DFT results

- tetragonal BaLi$_{2}$CsBr$_{5}$ in P4/mmm, no. 123, lanthanum atom occupying a barium lattice site, 1 in every 4 substituted: HSE (remark: doubtful: it includes the strain energy of another functional's geometry) substitutional energy 1.98 eV
- monoclinic ordered Sn$_{0.1875}$Si$_{0.8125}$ in Cm, no. 8, neutral lithium in an interstitial position, supercell size: 32 atoms: HSE theoretical width of the largest electronic gap close to E$_{F}$ 0.660 eV, theoretical HOMO-LUMO energy gap ΔE$_{HL}$ 0.000 eV
- EuVO4 in I41/a, (001) surface, 5.7 Å film: r²SCAN E$_{surf}$ 0.76 J/m^2
- rhombohedral Ga$_{3}$Co$_{4}$Mg in R$\bar{3}$m, no. 166, indium atom occupying a gallium lattice site (8-fold site), 1 in every 12 substituted: r²SCAN unit-cell edge length a 4.079 angstrom, c 19.98 angstrom, average of the 8 shortest interatomic distances from the doping site 2.539 angstrom, per-atom volume change ΔV/V$_{0}$ 1.886 %
- tetragonal Ni$_{4}$Pd(110) in I4/m, no. 87, film thickness 8.0 Å: r²SCAN net magnetic moment μ 0.73 Bohr magnetons per atom
- La2Pd3AuGa4 in P-4m2: r²SCAN density of states within about 0.4 eV of the Fermi energy 0.619 states/eV per atom
- monoclinic RhCu$_{2}$Se$_{4}$ in P2/m, no. 10: HSE density of states within about 0.4 eV of the Fermi energy 0.341 states/eV per atom
- damiaoite (In$_{2}$Pt), (311) face, film thickness 3.8 Å: r²SCAN density of states within about 0.2 eV of the Fermi energy 0.706 states/eV per atom
- orthorhombic elemental phosphorus in Amm2, no. 38, neutral hydrogen in an interstitial position, pure-element reservoirs, 24-atom supercell: SevenNet-l3i5+D3(BJ) (machine-learned potential) (remark: doubtful: it relaxed to a cell whose proportions differ from the given one's by over 8%) formation enthalpy -0.08 eV
- tetragonal ordered Mg$_{0.2}$Cd$_{0.8}$Se in I$\bar{4}$, no. 82: HSE theoretical minimum vertical band gap 1.881 eV
- PdNb2S6 in C2/m, N substituting for S (site 1 of 3), 1 in 18: mBEEF density of states within about 0.4 eV of the Fermi energy 0.210 states/eV per atom
- ε-dititanium nitride in P4$_{2}$/mnm, no. 136, tantalum atom occupying a titanium lattice site, 1 in every 16 substituted: r²SCAN substitutional energy 0.69 eV
- orthorhombic AgCs$_{4}$I$_{3}$ in Cmmm, no. 65, mercury atom occupying a silver lattice site, 1 in every 4 substituted: r²SCAN (remark: doubtful) theoretical width of the largest electronic gap close to E$_{F}$ 1.765 eV
- monoclinic SiGe$_{2}$N$_{4}$ in P2$_{1}$/m, no. 11, indium atom occupying a germanium lattice site (site 2 of 2), 1 in every 8 substituted: DFT-LDA (remark: doubtful: the moment doesn't fit the electron count, so bands are partly filled on this k-mesh) total spin moment per cell 0.829 μB, largest atomic spin magnetic moment 0.090 μB
- tetragonal InIr$_{2}$Ca$_{2}$ in P4/mbm, no. 127: PET-OMAD-S (machine-learned potential) elastic tensor component C$_{44}$ 34.03 GPa, polycrystalline Poisson's ratio ν (Hill average) 0.338, longitudinal wave speed c$_{L}$ in a polycrystal 3.855 km/s, polycrystalline shear wave velocity 1.907 km/s, Debye temperature from elastic wave velocities 229.6 K
- Pd8Al2Sb in C2/m, (100) surface, 6.6 Å film: r²SCAN E$_{surf}$ 1.74 J/m^2